Crystal	Space group	Case	Method	Remark	Result
monoclinic TaW3S5Se3	Cm	neutral sulfur vacancy (site 5 of 5), 24-site supercell	vdW-DF-cx	-	density of states within about 0.4 eV of the Fermi energy 0.344 states/eV per atom
triclinic LiCl2 (lithium chloride)	P-1	-	GGA-PBEsol	-	unit-cell parameter a 4.060 Å; cell length b 4.155 Å; lattice parameter c 9.320 Å; density ρ 1.906 g/cm^3; avg. NN distance rNN 2.267 Å; shortest interatomic distance 2.056 Å
tetragonal La5RuTe4 (lanthanum ruthenium telluride)	I4/m	(0 0 1)-oriented surface, t_film = 9.6 Å	HSE	-	density of states within about 0.2 eV of the Fermi energy 0.401 states/eV per atom
ScRu3Sn2	P-3m1	-	GGA-PBEsol	doubtful	density of states within about 0.4 eV of the Fermi energy 0.541 states/eV per atom
WCo3	-	(100) film, about 8 Å thick ({0001} on the underlying hexagonal axes), with Ir for the outermost Co	HISS	-	calculated bandgap 0.00 eV
rhombohedral Sr-Au-Al compound Sr2AuAl	R3m	neutral aluminum-on-gold antisite, 52-site supercell	r²SCAN+SOC	-	density of states within about 0.4 eV of the Fermi energy 0.771 states/eV per atom
UNCl	P4/nmm	(100) surface, 15.3 Å film	PBEsol+SOC	-	total magnetic moment per atom 0.54 Bohr magnetons per atom
monoclinic CsClF2	C2/m	neutral interstitial chlorine, 32-site supercell	GGA-PBEsol	-	net spin magnetic moment per cell 1 μ_B; largest local spin magnetic moment μ_spin 0.489 μ_B
tetragonal Fe-Pt-Pd-Ni compound Fe5Pt2PdNi2	P4/mmm	(1 1 0)-oriented surface, t_film = 3.7 Å	HSE	-	density of states within about 0.2 eV of the Fermi energy 0.378 states/eV per atom; spin polarisation near the Fermi level -34.83 %; largest local spin magnetic moment μ_spin 3.489 μ_B
trigonal CaCuAs (calcium copper arsenide)	P31m	neutral calcium vacancy, 27-atom supercell, referenced to the pure elements	SevenNet-0 (machine-learned potential)	-	defect formation enthalpy ΔHf 2.87 eV
B2 WMo	Pm-3m	Nb substituting for W, 25% Nb	LDA (VWN)	-	density of states within about 0.4 eV of the Fermi energy 0.525 states/eV per atom
La3NOS2	C2/m	-	r²SCAN	-	me* 1.01 m₀
orthorhombic Mg2SiO4	Cmc21	palladium atom occupying a magnesium lattice site (4-fold site), 1 out of 12	r²SCAN+rVV10	doubtful: it includes the strain energy of another functional's geometry	substitution energy E_sub 6.05 eV
MnFeCo3Ni3	Pmmm	V substituting for Mn, 1 in 4	GGA-PBEsol	doubtful	substitution energy E_sub -0.98 eV
BaAl2Se2Te2	Cccm	neutral Se vacancy, 28-atom cell, from the pure elements	LDA	doubtful: it includes the strain energy of another functional's geometry	defect formation enthalpy ΔHf 3.23 eV
tetragonal ordered In0.8Ga0.2As	I-4	(1 0 0)-oriented surface, t_film = 19.0 Å	r²SCAN+SOC	doubtful: it includes the strain energy of another functional's geometry	surface energy σ 0.90 J/m^2
Rb2BaCd2Se2S2	Cm	-	PET-MAD-S 1.6 (machine-learned potential)	-	enthalpy of formation -1.39 eV/atom
cubic Rh-Ga compound Rh7Ga	Fm-3m	cadmium atom occupying a gallium lattice site, 1 out of 4	TM	doubtful: it includes the strain energy of another functional's geometry	substitution energy E_sub 1.64 eV
tetragonal ordered ZrIn0.5Al0.5	I-4m2	(1 0 0)-oriented surface, t_film = 6.2 Å	LDA	-	density of states within about 0.2 eV of the Fermi energy 0.997 states/eV per atom
rhombohedral Sr8SnPbO12 (strontium tin lead oxide)	R-3	-	LDA	-	mean atomic volume 15.0 A^3/atom
tetragonal Cs3TaO4 (cesium tantalum oxide)	I-42m	(1 0 0)-oriented surface, t_film = 9.2 Å	r²SCAN+D3(BJ)-ATM	-	surface energy σ 0.42 J/m^2
hexagonal Zr-Au-In compound ZrAuIn	P-62m	(10-10)-oriented surface, t_film = 18.7 Å	HSE	-	workfunction 4.05 eV
Mg4Ce2PtCu	Amm2	-	PET-OMat-S (machine-learned potential)	-	compression modulus 63 GPa
tetragonal TiMoN (titanium molybdenum nitride)	P4/nmm	(1 0 0)-oriented surface, t_film = 6.1 Å	MS1	-	calculated bandgap 0.00 eV